First-principles data

- zinc-blende InP, interstitial nickel atom (Ni_i): r2SCAN+rVV10 Bader charge on Ni for defect charge state q = +1 0.20 e, Bader charge on Ni for defect charge state q = 0 0.02 e
- B3 AlP, nickel substitutional on aluminum (NiAl): r²SCAN Bader charge on Ni for defect charge state q = 0 0.49 e, Bader charge on Ni for defect charge state q = -1 0.46 e
- 3R-MoS2, interstitial nickel atom (Ni_i): r2SCAN+rVV10 Bader charge on Ni for defect charge state q = +1 0.53 e, Bader charge on Ni for defect charge state q = 0 0.42 e
- zinc-blende BP (F-43m), interstitial Ni: r²SCAN Bader charge on Ni for defect charge state q = 0 0.20 e